Q: What does PBEsol give for V4ReCu3As4 in I4mm (remark: doubtful: the cell and its end members may not have kept one structure)?
A: The ΔE_mix vs. P4/nmm VCuAs and P4/nmm VReAs is -24.01 meV per atom.

Task: estimate the LDA result for orthorhombic V2ReCuAs2 in Imma (remark: doubtful: it includes the strain energy of another functional's geometry).
Answer: ΔE_mix vs. P4/nmm VCuAs and P4/nmm VReAs -50.61 meV per atom